{"compound": "TiB4", "space_group": "Immm", "method": "r2SCAN meta-GGA", "K0 [GPa]": 228}
{"compound": "FrCsPtSb2", "space_group": "Cmcm", "method": "r2SCAN+rVV10", "K0 [GPa]": 19}
{"compound": "monoclinic Co2Fe6V3O16(PO4)", "space_group": "No. 5", "method": "r2SCAN+U", "K0 [GPa]": 130}
{"compound": "monoclinic HfTiMnNiSi2", "space_group": "No. 11", "method": "r2SCAN+rVV10", "K0 [GPa]": 159}
{"compound": "monoclinic Ge2MoO6", "space_group": "No. 15", "method": "r2SCAN+U", "K0 [GPa]": 81}
{"compound": "hexagonal CuFeRh2O5", "space_group": "No. 194", "method": "r2SCAN+U", "K0 [GPa]": 204}
{"compound": "tetragonal NiPdGe", "space_group": "No. 129", "method": "r2SCAN meta-GGA", "K0 [GPa]": 177}
{"compound": "L12 TaCo3", "space_group": "Pm-3m", "method": "r2SCAN meta-GGA", "K0 [GPa]": 251}
{"compound": "trigonal Ta17CrC9", "space_group": "No. 156", "method": "r2SCAN meta-GGA", "K0 [GPa]": 261}
{"compound": "rhombohedral Si2OI6", "space_group": "No. 148", "method": "r2SCAN meta-GGA", "K0 [GPa]": 2}
{"compound": "tetragonal YFe2B2", "space_group": "No. 139", "method": "GGA-PBEsol", "K0 [GPa]": 134}
{"compound": "triclinic LiLa2Cr3O6(CO3)2", "space_group": "No. 2", "method": "r2SCAN meta-GGA", "K0 [GPa]": 84}
{"compound": "orthorhombic ZnMnO2", "space_group": "No. 33", "method": "r2SCAN+U", "K0 [GPa]": 134}
{"compound": "tetragonal ZnSi3P2", "space_group": "No. 82", "method": "LAK", "K0 [GPa]": 92}
{"compound": "rhombohedral Cs8HgTl4In6", "space_group": "No. 148", "system": "spin-restricted", "method": "r2SCAN+rVV10", "K0 [GPa]": 12}
{"compound": "V4MnNi10", "space_group": "Immm", "method": "r2SCAN meta-GGA", "K0 [GPa]": 219}
{"compound": "VCrAl4", "space_group": "C2", "method": "r2SCAN meta-GGA", "K0 [GPa]": 100}
{"compound": "monoclinic Fe2MoO6", "space_group": "No. 14", "method": "r2SCAN+U", "K0 [GPa]": 97}
{"compound": "tetragonal P2SeS4", "space_group": "No. 82", "method": "r2SCAN meta-GGA", "K0 [GPa]": 12}
{"compound": "SiB2O5", "space_group": "P3121", "method": "r2SCAN+rVV10", "K0 [GPa]": 40}
{"compound": "trigonal Gd2UO6", "space_group": "No. 164", "method": "r2SCAN meta-GGA", "K0 [GPa]": 174}
{"compound": "tetragonal NbV2Mn6", "space_group": "No. 139", "method": "r2SCAN meta-GGA", "K0 [GPa]": 100}
{"compound": "lammerite (Cu3(AsO4)2)", "space_group": "P21/c", "method": "r2SCAN+U", "K0 [GPa]": 96}
{"compound": "defect chalcopyrite CdGa2Te4", "space_group": "I-4", "method": "r2SCAN meta-GGA", "K0 [GPa]": 30}